AgVO3 [R-3], at 300 K
functional: r2SCAN meta-GGA
cubic forces at classical thermal displacements percent of harmonic: 16
four phonon percent of heat carrying phonons scattering: 14
tunnelling percent of conductivity: 24

CaCrO4 [Cmcm]
functional: r2SCAN meta-GGA
strongest infrared line: 854 cm-1
strongest infrared line's intensity: 1144 km/mol
total infrared intensity: 3767 km/mol
highest polar longitudinal frequency: 1026 cm-1

SnGeO4 [Cmmm], conduction-band electrons
functional: HSE06+SOC
Seebeck coefficient at 300 K (doping 1e+18 per cm³): -310 μV/K
Seebeck coefficient at 300 K (doping 1e+19 per cm³): -134 μV/K
Seebeck coefficient at 300 K (doping 1e+20 per cm³): -35 μV/K

InGa2MoO6 [C2/c], at 300 K
functional: r2SCAN+U
cubic forces at classical thermal displacements percent of harmonic: 16
four phonon percent of heat carrying phonons scattering: 4
tunnelling percent of conductivity: 1

BaMg4Ge3 [P4/mmm], conduction-band electrons
functional: r2SCAN+SOC
remark: The undoped crystal's own electrons and holes change the coefficient by 10 μV/K or more up to 10²⁰ per cm³ at 300 K, up to 10²⁰ at 600 K and up to 10²⁰ at 900 K, and the second set's often at heavier doping and lower temperature too. Those values, of which some even have their sign reversed, hang on the overlap, and on giving electrons and holes the same relaxation time. r2SCAN can close a real gap. HSE06 gives these bands no gap
Seebeck coefficient at 600 K (doping 1e+18 per cm³): 37 μV/K
Seebeck coefficient at 600 K (doping 1e+19 per cm³): 35 μV/K
Seebeck coefficient at 600 K (doping 1e+20 per cm³): 9 μV/K
Seebeck coefficient at 600 K (doping 1e+21 per cm³): -42 μV/K

Ag5SbS4 [Cmc2_1], conduction-band electrons
functional: HSE06+SOC
Seebeck coefficient at 900 K (doping 1e+18 per cm³): -533 μV/K
Seebeck coefficient at 900 K (doping 1e+19 per cm³): -340 μV/K
Seebeck coefficient at 900 K (doping 1e+20 per cm³): -177 μV/K
Seebeck coefficient at 900 K (doping 1e+21 per cm³): -74 μV/K

Sr3Ni2O5 [Immm]
functional: r2SCAN+U
remark: without LO-TO splitting
highest zone-center phonon frequency: 620 cm⁻¹

GaAl3N4 [Pm], at 600 K
functional: r2SCAN meta-GGA
lattice thermal conductivity (a): 48 W/(m K)
lattice thermal conductivity (b): 70 W/(m K)
lattice thermal conductivity (c): 52 W/(m K)